r2SCAN run on Zr2CoAs2 (P63/mmc) finished: elastic stiffness constant C33 = 174.1 GPa, elastic stiffness constant C44 = 101.1 GPa, maximum spin magnetic moment on a single atom = 0.926 μ_B, ν_H = 0.275, longitudinal wave velocity of the polycrystalline aggregate = 5.728 km/s, polycrystalline transverse sound velocity = 3.190 km/s
r2SCAN run on MgSc3Pt2 (P4/mmm) finished: elastic stiffness constant C33 = 103.4 GPa, elastic stiffness constant C44 = 53.98 GPa, ν_H = 0.282, longitudinal wave velocity of the polycrystalline aggregate = 4.422 km/s, polycrystalline transverse sound velocity = 2.435 km/s, elastic Debye temperature θ_D = 301.4 K
HSE06 run on LaIrSiP (P4/nmm) finished: elastic stiffness constant C33 = 180.8 GPa, elastic stiffness constant C44 = 46.09 GPa, ν_H = 0.249, longitudinal wave velocity of the polycrystalline aggregate = 5.057 km/s, polycrystalline transverse sound velocity = 2.923 km/s, elastic Debye temperature θ_D = 357.2 K
HSE06 run on Zn2SnSiO6 (R3) finished: elastic stiffness constant C33 = 335.2 GPa, elastic stiffness constant C44 = 104.1 GPa, ν_H = 0.292, longitudinal wave velocity of the polycrystalline aggregate = 7.752 km/s, polycrystalline transverse sound velocity = 4.204 km/s, elastic Debye temperature θ_D = 653.2 K
HSE06+D3(BJ) run on C4Cl3CoO4Si (R3) finished: elastic stiffness constant C33 = 20.45 GPa, elastic stiffness constant C44 = 3.96 GPa, ν_H = 0.317
PBEsol run on ScRuC2 (P4/nmm), lattice fixed to that of ScFeC2 finished: elastic stiffness constant C33 = 620.4 GPa, elastic stiffness constant C44 = 73.52 GPa, ν_H = 0.380, longitudinal wave velocity of the polycrystalline aggregate = 8.396 km/s, polycrystalline transverse sound velocity = 3.697 km/s, elastic Debye temperature θ_D = 578.6 K
r2SCAN run on LaAu5 (P6/mmm) finished: elastic stiffness constant C33 = 173.2 GPa, elastic stiffness constant C44 = 18.87 GPa, ν_H = 0.393, longitudinal wave velocity of the polycrystalline aggregate = 3.269 km/s, polycrystalline transverse sound velocity = 1.374 km/s, elastic Debye temperature θ_D = 167.5 K
PBEsol run on V5MoRu4 (P4/mmm) finished: elastic stiffness constant C33 = 414.7 GPa, elastic stiffness constant C44 = 104.8 GPa, ν_H = 0.327, longitudinal wave velocity of the polycrystalline aggregate = 6.583 km/s, polycrystalline transverse sound velocity = 3.337 km/s, elastic Debye temperature θ_D = 470.2 K